Computed values

HfRuN2 in P-6m2 was studied in rSCAN, where its density of states N(E) averaged over approximately E_F ± 0.2 eV equals 0.637 states/eV per atom and its average v_F equals 2.864 10⁵ m/s.
Hf4ZrCN4 in R3m (+2.4% uniaxial strain along [1-100]) was studied in LAK, where its density of states N(E) averaged over approximately E_F ± 0.2 eV equals 0.286 states/eV per atom.
tetragonal LaIrSi3 in #107 (-0.75% biaxial strain in the (110) plane) was studied in DFT-r2SCAN, where its density of states N(E) averaged over approximately E_F ± 0.2 eV equals 0.306 states/eV per atom, its total energy per atom referenced to zero strain equals 1.678 meV atom⁻¹ and its average in-plane stress (σ_xx + σ_yy)/2 (tensile > 0) equals -1.924 GPa.
rhombohedral BiRuO3 in #161 was studied in AM05, where its density of states N(E) averaged over approximately E_F ± 0.2 eV equals 0.695 states/eV per atom.
orthorhombic TaNbSe5 in #38 (at 1.5 GPa) was studied in DFT-PBEsol, where its density of states N(E) averaged over approximately E_F ± 0.2 eV equals 0.583 states/eV per atom.
orthorhombic PdSn4 in #68 (-2.25% biaxial strain in the (100) plane, other dimensions held) was studied in DFT-PBE (remark: doubtful), where its density of states N(E) averaged over approximately E_F ± 0.2 eV equals 0.345 states/eV per atom.
hexagonal MoVS4 in #187 (-3.6% biaxial strain in the (0001) plane) was studied in DFT (LDA), where its density of states N(E) averaged over approximately E_F ± 0.2 eV equals 0.466 states/eV per atom and its largest atomic spin magnetic moment equals 0.000 Bohr magnetons.
Within DFT-r2SCAN, anti-NiAs-type NbN is found to have a density of states N(E) averaged over approximately E_F ± 0.2 eV of 0.183 states/eV per atom and an average v_F of 4.374 10⁵ m/s.
Within DFT-r2SCAN, tetragonal Zn2HfZrO6 in #123 (remark: doubtful) is found to have a density of states N(E) averaged over approximately E_F ± 0.2 eV of 0.123 states/eV per atom.
Within DFT-PBE, hcp Sn in P63/mmc is found to have a density of states N(E) averaged over approximately E_F ± 0.2 eV of 0.531 states/eV per atom, an average v_F of 12.28 10⁵ m/s, a ħω_p (directional average) of 9.947 eV, a free-carrier plasma energy in the ab plane of 9.854 eV, a free-carrier plasma energy in the c direction of 10.13 eV and an orientation-averaged ρλ product of 7.046 10⁻¹⁶ Ω m².
rhombohedral TaTiCSi in #160 was studied in TPSS, where its density of states N(E) averaged over approximately E_F ± 0.2 eV equals 0.610 states/eV per atom.
Within revTPSS, Ba2FeNbO6 in P4/mmm (-3% biaxial strain in the (001) plane) (remark: not the ground state) is found to have a density of states N(E) averaged over approximately E_F ± 0.2 eV of 0.209 states/eV per atom, a spin polarization around the Fermi energy of -44.34 % and a largest atomic spin magnetic moment of 3.226 Bohr magnetons.
tetragonal MoSiC2 in #115 was studied in DFT-PBE, where its density of states N(E) averaged over approximately E_F ± 0.2 eV equals 0.694 states/eV per atom, its average v_F equals 3.792 10⁵ m/s, its ħω_p (directional average) equals 5.290 eV, its free-carrier plasma energy in the ab plane equals 5.527 eV, its free-carrier plasma energy in the c direction equals 4.782 eV and its orientation-averaged ρλ product equals 8.093 10⁻¹⁶ Ω m².
Within DFT (LDA), 1T-PtSe2 (+2% biaxial strain in the (0001) plane, other dimensions held) is found to have a density of states N(E) averaged over approximately E_F ± 0.2 eV of 0.269 states/eV per atom.
Within WC, tetragonal CaHfAg2Sn4 in #123 (remark: doubtful) is found to have a density of states N(E) averaged over approximately E_F ± 0.2 eV of 0.427 states/eV per atom.
orthorhombic Ag2CuSn in #31 was studied in SCAN, where its density of states N(E) averaged over approximately E_F ± 0.2 eV equals 0.243 states/eV per atom.